Computed values

Cu with 0.15% Zr, 200 nm grains and Σ5(310) boundaries by PBE segregation energy in McLean's isotherm => solute left in the grains 0.093 at%